Simulation summary

We ran HSE06@PBE on Na3SbS4 (I-43m) (-2% uniaxial strain along [111]) and found that its theoretical VBM–CBM gap is 2.98 eV.

We ran DFT-PBE on Sn3Ge5C2 (Imm2) (-3% biaxial strain in the (001) plane) and found that its theoretical VBM–CBM gap is 0.00 eV.

We ran DFT-HSE06 on CrHfCN (P4/mmm) and found that its theoretical VBM–CBM gap is 0.00 eV.

When Al6MoO12 (R-3) (applied [11-20]–[1-100] shear of +2.25%) is calculated with DFT-HSE06, the theoretical VBM–CBM gap is 3.67 eV.

When ZnCdGeSiO6 (R3) (+3% uniaxial strain along [0001], other dimensions held) is calculated with r2SCAN+rVV10, the theoretical VBM–CBM gap is 2.91 eV.

We ran DFT-PBEsol on Pb4SSe2Te (P3m1) (on the lattice of Hg4SSe2Te) and found that its theoretical VBM–CBM gap is 0.00 eV.

We ran DFT-PBEsol on ordered WTiSe0.5S0.5Te3 (Pm) ((001) plane strained biaxially by -0.75%) and found that its theoretical VBM–CBM gap is 0.00 eV.

When Cd2SSe (R-3m) (+0.8% biaxial strain in the (0001) plane) is calculated with DFT-PBEsol, the theoretical VBM–CBM gap is 0.00 eV.